Simulation summary

| compound | symmetry | case | theory | remark | defect formation energy [eV] |
|---|---|---|---|---|---|
| YGaAl4N6 | #8 | neutral antisite gallium on the aluminum sublattice (site 4 of 4), 36-atom supercell, elemental reference states | PBEsol | - | 1.81 |
| ZnCd3S4 | #215 | neutral interstitial cadmium, 32-atom supercell, elemental reference states | MACE-MPA-0 (machine-learned potential) | - | 2.38 |
| BaSrO2 | C2/m | neutral Sr-on-Ba antisite, under -3.6% of biaxial strain in the (11-20) plane ({110} on the underlying cubic axes), 36-atom cell, from the pure elements | SevenNet-l3i5 (machine-learned potential) | - | -0.67 |
| WO3 (tungsten trioxide) | #63 | neutral oxygen vacancy (next to 1 W), 32-atom supercell, W-rich conditions | PBEsol | doubtful | 1.02 |
| Si3CGe2 | P3m1 | neutral Ge vacancy (site 2 of 2), 24-atom cell, from the pure elements | AM05 | doubtful: it includes the strain energy of another functional's geometry | 1.36 |
| Fe2AlB2 MAB phase | - | neutral antisite aluminum on the iron sublattice, 25-atom supercell, elemental reference states | SevenNet-0 (machine-learned potential) | - | 0.85 |
| MgCdAl4O8 | #216 | neutral oxygen vacancy (next to 3 Al and 1 Mg), 28-atom supercell, elemental reference states | MACE-MPA-0 (machine-learned potential) | - | 7.84 |
| orthorhombic palladium diselenide | - | neutral copper in an interstitial position, 24-atom supercell, Se-rich conditions | rVV10 | - | 1.05 |